Q: What does r²SCAN give for crystalline InGaZnO4 (R3m) at a substitutional Al doping level of 1.4×10²¹/cm³ (In-site fraction 11.1%) (crystal with Ga and Zn in separate layers, periodic array of neutral dopants, at the undoped r2SCAN lattice, no spin-orbit coupling) (remark: not checked against measurements)?
A: The host-band free-carrier density normalised to the dopant density is 0.00.

Q: What does TASK on r2SCAN geometries give for β-Ga2O3:Mo (C2/m) with [Mo] = 1.6×10²¹ cm⁻³ (4.17% of the Ga sites) (periodic array of neutral dopants, site beside 6 O, at the undoped r2SCAN lattice, no spin-orbit coupling) (remark: not checked against measurements; one dopant per cell can't show mixed charge states)?
A: The host-band free-carrier density normalised to the dopant density is 0.00.

Q: What does r²SCAN give for carbon-doped SiGe (F-43m) with a dopant concentration of 3.7×10²⁰ atoms/cm³ (1.56% of the silicon replaced) (ordered alloy, periodic array of neutral dopants, at the undoped r2SCAN lattice, no spin-orbit coupling) (remark: not checked against measurements)?
A: The host-band free-carrier density normalised to the dopant density is 0.00.

Task: estimate the HSE06 on r2SCAN geometries result for heavily beryllium-doped ZnO (P63mc, 2.78% of the zinc replaced, 1.2×10²¹ dopant atoms/cm³) (periodic array of neutral dopants, at the undoped r2SCAN lattice, no spin-orbit coupling) (remark: not checked against measurements).
Answer: host-band free-carrier density normalised to the dopant density 0.00, calculated intrinsic band gap of the host material 2.514 eV and calculated gap between occupied and unoccupied bands of the doped supercell at the sampled k-points 2.558 eV

Task: estimate the HSE06 on r2SCAN geometries result for Hf-substituted SnO2 (P42/mnm, Sn-site dopant fraction x = 4.17%, N_Hf = 1.1×10²¹ cm⁻³) (periodic array of neutral dopants, at the undoped r2SCAN lattice, no spin-orbit coupling) (remark: not checked against measurements).
Answer: host-band free-carrier density normalised to the dopant density 0.00, calculated intrinsic band gap of the host material 2.828 eV and calculated gap between occupied and unoccupied bands of the doped supercell at the sampled k-points 2.983 eV

Q: What does TASK on r2SCAN geometries give for crystalline InGaZnO4 (R3m) at a substitutional Sn doping level of 1.4×10²¹/cm³ (Zn-site fraction 11.1%) (crystal with Ga and Zn in separate layers, periodic array of neutral dopants, at the undoped r2SCAN lattice, no spin-orbit coupling) (remark: not checked against measurements; one dopant per cell can't show mixed charge states)?
A: The host-band free-carrier density normalised to the dopant density is 0.00.

Task: estimate the TASK on r2SCAN geometries result for heavily C-doped Si3Ge (P-4m2) with 2.08% substitution on the Ge sublattice (2.5×10²⁰ cm⁻³) (ordered alloy, periodic array of neutral dopants, at the undoped r2SCAN lattice, no spin-orbit coupling) (remark: not checked against measurements).
Answer: host-band free-carrier density normalised to the dopant density 0.00

Q: What does TASK on r2SCAN geometries give for heavily tin-doped ZnO (P63mc, 2.78% of the zinc replaced, 1.2×10²¹ dopant atoms/cm³) (periodic array of neutral dopants, at the undoped r2SCAN lattice, no spin-orbit coupling) (remark: not checked against measurements; one dopant per cell can't show mixed charge states)?
A: The host-band free-carrier density normalised to the dopant density is 0.00.

Q: What does r²SCAN give for a 3C-SiC crystal (F-43m) with 1.5×10²¹ indium atoms per cubic centimeter incorporated on 3.12% of its carbon sites (periodic array of neutral dopants, at the undoped r2SCAN lattice, no spin-orbit coupling) (remark: not checked against measurements; one dopant per cell can't show mixed charge states)?
A: The host-band free-carrier density normalised to the dopant density is 0.00.

Task: estimate the TASK on r2SCAN geometries result for monoclinic β-Ga2O3 (C2/m) with 1.67% of the Ga atoms replaced by Al (6.3×10²⁰ cm⁻³) (periodic array of neutral dopants, site beside 6 O, at the undoped r2SCAN lattice, site symmetry m, no spin-orbit coupling) (remark: not checked against measurements; another form is close in energy, and other methods may prefer it).
Answer: host-band free-carrier density normalised to the dopant density 0.00

Task: estimate the r²SCAN result for crystalline InGaZnO4 (R3m) at a substitutional Lu doping level of 3.1×10²¹/cm³ (In-site fraction 25%) (crystal with Ga and Zn in separate layers, periodic array of neutral dopants, at the undoped r2SCAN lattice, no spin-orbit coupling) (remark: not checked against measurements).
Answer: host-band free-carrier density normalised to the dopant density 0.00

Q: What does TASK on r2SCAN geometries give for InGaZnO4 (R3m) with Sc on 25% of the In sites (3.1×10²¹ cm⁻³) (crystal with Ga and Zn in separate layers, periodic array of neutral dopants, at the undoped r2SCAN lattice, no spin-orbit coupling) (remark: not checked against measurements)?
A: The host-band free-carrier density normalised to the dopant density is 0.00.

Q: What does HSE06 on r2SCAN geometries give for SiGe (F-43m) with 6.25% of the Si atoms replaced by Sn (1.5×10²¹ cm⁻³) (ordered alloy, periodic array of neutral dopants, at the undoped r2SCAN lattice, no spin-orbit coupling) (remark: not checked against measurements)?
A: The host-band free-carrier density normalised to the dopant density is 0.00, the calculated intrinsic band gap of the host material is 1.091 eV and the calculated gap between occupied and unoccupied bands of the doped supercell at the sampled k-points is 1.029 eV.

Task: estimate the HSE06 on r2SCAN geometries result for β-Ga2O3:Sc (C2/m) with [Sc] = 3.2×10²¹ cm⁻³ (8.33% of the Ga sites) (periodic array of neutral dopants, site beside 6 O, at the undoped r2SCAN lattice, no spin-orbit coupling) (remark: not checked against measurements).
Answer: host-band free-carrier density normalised to the dopant density 0.00, calculated intrinsic band gap of the host material 4.151 eV and calculated gap between occupied and unoccupied bands of the doped supercell at the sampled k-points 4.457 eV

Task: estimate the r²SCAN result for a 3C-SiC crystal (F-43m) with 1.5×10²¹ tin atoms per cubic centimeter incorporated on 3.12% of its silicon sites (periodic array of neutral dopants, at the undoped r2SCAN lattice, no spin-orbit coupling) (remark: not checked against measurements).
Answer: host-band free-carrier density normalised to the dopant density 0.00

Q: What does TASK on r2SCAN geometries give for monoclinic β-Ga2O3 (C2/m) with 2.5% of the Ga atoms replaced by In (9.5×10²⁰ cm⁻³) (periodic array of neutral dopants, site beside 6 O, at the undoped r2SCAN lattice, no spin-orbit coupling) (remark: not checked against measurements)?
A: The host-band free-carrier density normalised to the dopant density is 0.00.

Q: What does TASK on r2SCAN geometries give for β-Ga2O3 (C2/m) with Sc on 4.17% of the Ga sites (1.6×10²¹ cm⁻³) (periodic array of neutral dopants, site beside 6 O, at the undoped r2SCAN lattice, site symmetry m, no spin-orbit coupling) (remark: not checked against measurements)?
A: The host-band free-carrier density normalised to the dopant density is 0.00.

Q: What does TASK on r2SCAN geometries give for InAs (F-43m) with Al on 6.25% of the In sites (1.1×10²¹ cm⁻³) (periodic array of neutral dopants, at the undoped r2SCAN+rVV10 lattice, no spin-orbit coupling) (remark: not checked against measurements)?
A: The host-band free-carrier density normalised to the dopant density is 0.00.

Q: What does LAK on r2SCAN geometries give for the 3C polytype of SiC (F-43m) in which germanium substitutes for 1.56% of the carbon atoms (7.6×10²⁰ dopants per cm³) (periodic array of neutral dopants, at the undoped r2SCAN lattice, no spin-orbit coupling) (remark: not checked against measurements)?
A: The host-band free-carrier density normalised to the dopant density is 0.00.

Task: estimate the HSE06 on r2SCAN geometries result for InP (F-43m) with 6.25% of the In atoms replaced by C (1.2×10²¹ cm⁻³) (periodic array of neutral dopants, at the undoped r2SCAN+rVV10 lattice, site symmetry 3m, no spin-orbit coupling) (remark: not checked against measurements; another form is close in energy, and other methods may prefer it; one dopant per cell can't show mixed charge states).
Answer: host-band free-carrier density normalised to the dopant density 0.00

Q: What does HSE06 on r2SCAN geometries give for P63mc 4H-SiC with 6.25% Bi occupancy of the C sublattice (3.0×10²¹ cm⁻³) (periodic array of neutral dopants, site beside 4 Si (hexagonal), at the undoped r2SCAN lattice, site symmetry 3m, no spin-orbit coupling) (remark: not checked against measurements; another form is close in energy, and other methods may prefer it; one dopant per cell can't show mixed charge states)?
A: The host-band free-carrier density normalised to the dopant density is 0.00.

Task: estimate the LAK on r2SCAN geometries result for tin-doped SiGe (F-43m) with a dopant concentration of 2.2×10²⁰ atoms/cm³ (0.926% of the silicon replaced) (ordered alloy, periodic array of neutral dopants, at the undoped r2SCAN lattice, no spin-orbit coupling) (remark: not checked against measurements).
Answer: host-band free-carrier density normalised to the dopant density 0.00

Q: What does LAK on r2SCAN geometries give for InGaZnO4 (R3m) with Mg on 11.1% of the Zn sites (1.4×10²¹ cm⁻³) (crystal with Ga and Zn in separate layers, periodic array of neutral dopants, at the undoped r2SCAN lattice, no spin-orbit coupling) (remark: not checked against measurements)?
A: The host-band free-carrier density normalised to the dopant density is 0.00.

Q: What does r²SCAN give for SiGe (F-43m) with C on 0.926% of the Ge sites (2.2×10²⁰ cm⁻³) (ordered alloy, periodic array of neutral dopants, at the undoped r2SCAN lattice, no spin-orbit coupling) (remark: not checked against measurements)?
A: The host-band free-carrier density normalised to the dopant density is 0.00.